Simulation summary

* La$_2$ScAlO$_6$ (No. 148): SevenNet-l3i5+D3(BJ) (machine-learned potential) compression modulus 172 GPa
* InScO3 (R3): MACE-MPA-0 (machine-learned potential) compression modulus 129 GPa
* SrSi2 (P4332): r2SCAN meta-GGA compression modulus 63 GPa [observed: bulk modulus = 50.3 GPa (SrSi2 type)]
* Hf$_2$Zr$_2$NbN$_5$ (No. 139): PET-OMat-S (machine-learned potential) compression modulus 258 GPa
* In2NAs (P-4m2): r2SCAN meta-GGA compression modulus 87 GPa
* AgCu3Co2Sb2 (R3m): MACE-MPA-0 (machine-learned potential) compression modulus 79 GPa
* ReFePtNi (Pmmm): SevenNet-l3i5 (machine-learned potential) (remark: not the ground state; doubtful: it relaxed to a cell whose proportions differ from the given one's by over 8%) compression modulus 237 GPa
* Ga$_2$AlAs$_3$ (No. 156): PET-OMAD-S+D3(BJ) (machine-learned potential) compression modulus 70 GPa